CsRbNa4Cu2S4 [Cmmm] by PBEsol (remark: doubtful: the cell and its end members may not have kept one structure) => ΔH_mix relative to CsNa2CuS2 (I4/mmm) and RbNa2CuS2 (I4/mmm) 0.445 meV atom⁻¹